Task: estimate the transition-state theory on RPBE//r2SCAN+rVV10 result for the etch step (*O)TiF3 + HF(g) → *OH + TiF4(g) (HF breaking the last Ti-O back bond; once the site has reacted with 2 HF; Ti in place of the reacting Si atom; the site also has a dative bond to *OH) on hydroxylated α-cristobalite SiO2(101) (4.9 OH/nm², single silanols) (lateral cell size: 1.63 nm²) (remark: r2SCAN+rVV10 missed its lab check on barriers; a higher saddle may lie on the way; the products lie above the transition state).
Answer: log10 of the rate of crossing the barrier in s⁻¹ (from the gas at 1 Torr, per free site, 25 °C) -11.9, log10 of the rate of crossing the barrier in s⁻¹ (from the gas at 1 Torr, per free site, 250 °C) -6.0, log10 of the rate of crossing the barrier in s⁻¹ (from the gas at 1 Torr, per free site, 600 °C) -2.8, log10 of the rate constant of crossing the barrier in s⁻¹ (from the adsorbed state, 25 °C) -5.9 and log10 of the rate constant of crossing the barrier in s⁻¹ (from the adsorbed state, 250 °C) 1.7

Task: estimate the transition-state theory on ωB97M-V//r2SCAN+rVV10 result for the etch step (*Si)2SiCl2 + Cl2(g) → (*Si)SiCl3 + *SiCl (Cl2 breaking the Si-Si back bond; once the site has reacted with 1 Cl2) on Si(100)-(2×1), with one Cl on each dimer atom (1.18 nm² cell) (remark: r2SCAN+rVV10 missed its lab check on barriers; a lower path may exist; includes the strain of a crowded layer).
Answer: log10 of the rate of crossing the barrier in s⁻¹ (from the gas at 1 Torr, per free site, 25 °C) -7.1, log10 of the rate of crossing the barrier in s⁻¹ (from the gas at 1 Torr, per free site, 250 °C) -3.1, log10 of the rate of crossing the barrier in s⁻¹ (from the gas at 1 Torr, per free site, 600 °C) -0.8, log10 of the rate constant of crossing the barrier in s⁻¹ (from the adsorbed state, 25 °C) -0.5 and log10 of the rate constant of crossing the barrier in s⁻¹ (from the adsorbed state, 250 °C) 4.7